Calculated properties

Q: What does LDA give for Bi incorporated on the Pb sublattice (site 1 of 2) in Pb2ScNaO6 (R3) (substitution level 1/6) (remark: doubtful: it includes the strain energy of another functional's geometry)?
A: The substitution energy is -0.12 eV.

Task: estimate the OFR2 result for Sn3Sb2Se6 (P-31m).
Answer: electronic density of states near the Fermi level (within about 0.4 eV) 0.176 states/eV per atom

Task: estimate the r²SCAN result for a (11-20)-oriented film of NiSrSi2 (thickness ≈ 10 Å, indices referred to the ordered cell) (remark: doubtful).
Answer: electronic density of states near the Fermi level (within about 0.2 eV) 0.462 states/eV per atom

Q: What does r²SCAN give for a (11-20)-oriented NiCoLa2O6 surface (R-3) (t_film = 10.9 Å)?
A: The E_surf is 1.33 J/m².

Q: What does GAM give for a (100)-oriented Zr2Hf2CN surface (Cmmm) (t_film = 15.1 Å) (remark: doubtful: it includes the strain energy of another functional's geometry)?
A: The E_surf is 2.28 J/m².

Task: estimate the r²SCAN result for N incorporated on the O sublattice (site 2 of 2) in Cs4O5At (I4) (substitution level 1/15).
Answer: electronic density of states near the Fermi level (within about 0.4 eV) 0.239 states/eV per atom

Q: What does r²SCAN give for the (11-20) surface of Ag4Cu3Al (R3m) (5.6 Å film)?
A: The work function Φ is 4.19 eV.

Q: What does GGA-PBEsol give for Cd4ZnSe2Te3 (Cm)?
A: The mean atomic volume is 30.3 Å³/atom.

Task: estimate the LDA result for Tl incorporated on the In sublattice in InZnAgSe3 (Cm) (substitution level 1/6).
Answer: calculated occupied-unoccupied gap 0.000 eV

Q: What does r²SCAN give for Cs incorporated on the K sublattice in scheelite-type RuKO4 (substitution level 1/4)?
A: The electronic density of states near the Fermi level (within about 0.4 eV) is 0.398 states/eV per atom, the spin polarisation of the electronic states near the Fermi level is 80.68 %, the M_tot per cell is 4 μ_B and the highest spin magnetic moment among all atomic sites is 0.446 μ_B.

Task: estimate the GGA-PBEsol result for Ga incorporated on the Zn sublattice (site 1 of 7) in Zn7MgO8 (R3m) (substitution level 1/21).
Answer: calculated occupied-unoccupied gap 0.000 eV

Task: estimate the GGA-PBEsol result for a (100)-oriented film of Sn2ZnLu (roughly 8 Å in thickness, outermost Lu sites occupied by Y).
Answer: nearest-neighbor distance averaged over all atoms 2.846 Å, thickness t measured between outermost atomic centres 6.747 Å and d_NN between a substituted site and the rest of the film 3.004 Å

Task: estimate the LDA result for a (010)-oriented CuNa2F4 surface (P21/c) (t_film = 13.8 Å).
Answer: calculated energy gap 0.51 eV

Task: estimate the EAM (force field) result for the (101) surface of TaPt (P4/mmm) (4.6 Å film).
Answer: E_surf 1.89 J/m²

Q: What does r²SCAN give for Se substituting for Ga in spinel ZnGa2O4 (Fd-3m) (1 in 8)?
A: The substitution energy is 6.89 eV.

Task: estimate the LDA result for Ga3In5NAs7 (R3).
Answer: calculated energy gap 0.00 eV